Simulation summary

Crystal & System & Method & Remark & Solute segregation energy, referenced to a substitutional site in bulk MoSi$_{2}$ (negative values favour segregation) [eV] \\
\hline
substitutional Cu on Si sites at the (114)[1$\bar{1}$0] symmetric tilt grain boundary of C11b-MoSi$_{2}$ & Si substitutional site, 0.2 Å off the boundary plane, 1 solute/0.81 nm² & DFT-r2SCAN & not checked against measurements & -1.32 \\